First-principles data

Within DFT-PBEsol, the band of the Ge-Cl stretch of Cl bonded to Ge (one mode per cell) at the reacting site after the step Ge-H* + HfCl4 → Ge-Cl* + HfHCl3 on H-terminated Ge(100)-(2×1) (one H per dimer atom) (supercell cross-section 1.3 nm²) (remark: the product may have lower forms) is found to have a mean length of the stretching bonds of 2.195 Å. A Si dangling bond (backed by two Si and one Ge, a model of the Pb1 centre) near the interface of SiO2 on Si0.75Ge0.25(001) strained to Si (1.0 Å into the Si0.75Ge0.25 from interface 1, total charge 0, reaction: Si-H + HF → Si-F + H2) was studied in HISS (remark: one path at one site in one model; the products have a lower arrangement; not checked against measurements), where its energy of the final state relative to the neutral passivated site alone and HF in the gas equals 0.09 eV. Within RPBE ΔSCF on r²SCAN+rVV10 geometries, a C atom (in C12H10Mo; bonded to H, 2 C and Mo, and to Ru of the surface) of reacted Mo(C6H6)2 (split into C12H10Mo (on Ru) and 2 × H (on Ru)) on bare Ru(0001) (coverage 0.99 per nm²) (remark: its lab check passed, but had no case like this; other products may be lower) is found to have a core-level C 1s binding energy (from the Fermi level, calibrated to one measured line) of 284.15 eV. Within scalar-relativistic r²SCAN, the Be–Mg pair (neutral atoms, isolated) (lowest-energy state found, separate α and β spatial orbitals) is found to have a net number of unpaired spins (0.25 Å apart) of 2, a net number of unpaired spins (0.35 Å apart) of 2, a net number of unpaired spins (0.4 Å apart) of 2, a net number of unpaired spins (0.45 Å apart) of 2, a net number of unpaired spins (0.5 Å apart) of 2 and a net number of unpaired spins (0.6 Å apart) of 2. Within PBEsol ΔSCF on r²SCAN+rVV10 geometries, a surface O atom (bonded to H and Hf, and to Sn of the adsorbate; 0.1 Å above the adsorbate-free surface's top heavy atom) beside reacted Sn(NMe2)4 (turned into C8H25N4Sn (with H from the slab, on Hf and O)) on hydroxylated (-111) face of monoclinic-phase HfO2 bearing 2.3 terminal and 2.3 bridging OH groups per square nanometer (0.76 nm⁻² coverage) (remark: its lab check passed, but had no case like this; other products may be lower) is found to have a core-level O 1s binding energy (from the vacuum level of the adsorbate-free surface, calibrated to one measured line) of 537.29 eV and a core-level O 1s binding-energy shift (relative to the substrate's own line) of 1.94 eV. Within B2GP-PLYP-D3(BJ)//ωB97X-D3(BJ), the gas-phase dissociation Ga(allyl)Me → GaMe + allyl (remark: not checked against measurements) is found to have a bond dissociation energy at 0 K of 0.84 eV. Ta4N5 [I4/m] was studied in RPBE//rev-vdW-DF2 (remark: not checked against measurements), where its harmonic enthalpy of formation at 298 K (from solid Ta and N2 gas at 1 bar) equals -0.895 eV/atom. rocksalt Al0.67Sc0.33N co-doped with 8.33% Be on the cation sublattice and 8.33% O on the anion sublattice (unstressed, disorder represented by a single Al28Sc16Be4N44O4 quasirandom cell) was studied in HSE06 on r²SCAN+rVV10 geometries (remark: this method missed its lab check), where its computed band gap (counting any defect levels) equals 2.7 eV. Within r²SCAN+rVV10, a vacuum-separated Hf0.5Zr0.5O2 (111) slab containing 8 cation layers and constructed from the monoclinic structure (space group P21/c) (alternating Hf and Zr planes, 4 O per surface per 49 Å² cell replaced by 2 F each) (remark: not checked against measurements) is found to have a mean bond length of F bound to 3 cations (inside the film) of 2.28 Å and a mean Bader charge of F bound to 3 cations (inside the film) of -0.79 e. P on the Al sublattice at the Σ5 (310)[001] symmetric tilt GB of Cu3Au-type Al3Sc (replacing the most tightly squeezed aluminum atom, one solute atom for every 1.06 nm²) was studied in DFT-r2SCAN (remark: not checked against measurements), where its segregation energy from a substitutional site in bulk Al3Sc (negative if bound) equals -0.97 eV. An O atom (neighbours Ga at 1.93 Å (which has 5 O), Zn at 2.00 Å (5 O), Zn at 2.01 Å (4 O), Zn at 2.06 Å (4 O)) in amorphous Ga-Zn oxide (Ga:Zn = 1:1) (defect-free, quenched sample 2) was studied in LAK ΔSCF on r²SCAN geometries (remark: not checked against measurements; a learned potential made the glass), where its core-level O 1s binding-energy shift (relative to its element's mean in the defect-free film) equals -0.23 eV. Within rev-vdW-DF2//r²SCAN+rVV10, the reaction O-H* + MoF6 → O-MoF5* + HF on amorphous Ta2O5 with 4.7 OH per 100 Å² of surface (simulation cell cross-section 1.27 nm²) (remark: not checked against measurements; one patch of a glass that a learned potential made; other bonds change too; the slab has a lower form) is found to have a reaction energy (from the separated reactants to the adsorbed products) of -1.75 eV, a reaction energy (from the separated reactants to the separated products) of -1.30 eV and a desorption energy of the gaseous product of 0.45 eV. A Zn atom (bonded to 4 O; 3.43 Å from the defect) at an O vacancy (charge +2; the missing O was bonded to 3 In and 1 Zn; nearest metals In at 2.2 Å, In at 2.6 Å, Zn at 2.7 Å, In at 2.7 Å and In at 3.3 Å) in amorphous oxide with a metal composition of In:Ga:Zn = 2:1:1 was studied in DFT-r2SCAN (remark: such values missed their lab check; a learned potential made the glass; includes a lasting rearrangement of the glass), where its quadrupole coupling C_Q of ⁶⁷Zn equals 10.5 MHz and its field-gradient asymmetry η equals 0.57. Within HSE06 on r²SCAN geometries, an O atom (bonded to 2 In and 1 Ga; 3.44 Å from the defect) at an O vacancy (charge +2; the missing O was bonded to 1 In and 3 Zn; nearest metals Zn at 2.2 Å, In at 2.3 Å, Zn at 2.5 Å, Zn at 2.5 Å and Zn at 3.4 Å) in amorphous oxide with a metal composition of In:Ga:Zn = 3:1:2 (remark: such values missed their lab check; a learned potential made the glass) is found to have a quadrupole coupling C_Q of ¹⁷O of 6.12 MHz. TaPd [P4/nmm] (r2SCAN lattice parameters and atomic positions) was studied in LAK + Boltzmann transport with a constant mean free path (remark: the same calculation in r2SCAN missed its lab check; so anisotropic that a polycrystal's value can lie far from the mean), where its apparent carrier density from the size of the mean Hall coefficient at 295 K equals 7.07 ×10²² cm⁻³ and its Hall mobility at 295 K per nm of mean free path equals 0.685 cm²/(V s). the gas-phase dissociation NiF(dmamp)⁻ → NiF⁻ + dmamp (dmamp: 1-dimethylamino-2-methyl-2-propoxo) was studied in ωB97M-V//ωB97X-D3(BJ) (remark: not checked against measurements; a ground state's spin is unsure; an electronic state is unsure), where its dissociation energy at 0 K equals 3.94 eV. An O atom (bonded to 3 Al at 1.72 to 1.93 Å; 3.0 Å from the defect's centre; 5.4 Å into the amorphous Al2O3 from the interface at the Ga face (0001) of Al0.25Ga0.75N) at an O vacancy (charge +2; 4.8 Å into the amorphous Al2O3 from the interface at the Ga face (0001) of Al0.25Ga0.75N) in a stack of Al2O3 on Al0.25Ga0.75N(0001) was studied in HSE06 ΔSCF (remark: atoms' shifts narrowly missed their lab check; one small model of the interface; the glass has partly ordered; includes a wider rearrangement of the stack), where its core-level O 1s binding-energy shift (relative to the same atom without the defect) equals 1.36 eV. Al in an interstitial position in Ta5N6 [P63/mcm] was studied in optB86b-vdW on r²SCAN geometries (remark: not checked against measurements), where its solution energy (against bulk Al) equals 0.56 eV. Within DFT-HSE06, a Cr dopant on an In site in bixbyite indium oxide (In site with O coordination number 6 and average bond distance 2.18 Å, supercell moment 2 μB for charge +1, 3 μB for charge 0, metastable atomic arrangement for charge +1) (remark: the host also self-traps holes; from an extrapolated curve; such barriers missed their lab check, and real ones can be far lower) is found to have a classical capture barrier from the configuration-coordinate curves (hole capture at charge 0) of 0.01 eV. A C–H defect pair (C(Si)–H(i)) in quartz (silica) [P3221] (defect charge -1, C1 point symmetry) was studied in HSE06 at r²SCAN's lattice, where its bond length C-H (at the defect) equals 1.091 Å. InP (indium phosphide) [F-43m] ((111) equi-biaxial tensile straining with free Poisson relaxation perpendicular to the plane) was studied in DFT-r2SCAN, where its lowest phonon frequency (over a small supercell's wavevectors without the translations, negative if imaginary, at 16% biaxial strain) equals 1.39 THz. Within rev-vdW-DF2, the reaction AlH* → Al* + H* on Al-terminated γ-TiAl(110) (remark: this method missed its lab check) is found to have an activation barrier from the adsorbed reactant of 0.98 eV. Within TASK on r²SCAN geometries, 3C-SiC (F-43m) with As on 1.56% of the C sites (7.6×10²⁰ cm⁻³) (periodic array of neutral dopants, at the undoped r2SCAN lattice, no spin-orbit coupling) (remark: not checked against measurements) is found to have a number of free electrons per dopant of 1. The removal of one surface atom as SiH(g) on initially clean Si(100)-p(2×2) with buckled dimers after adsorption of 3.4 H atoms per nm² (1.18 nm^2 surface supercell) was studied in rev-vdW-DF2//r²SCAN+rVV10 (remark: not checked against measurements; an upper bound), where its removal energy (at the easiest site found, with any ligands taken from the surface) equals 6.41 eV.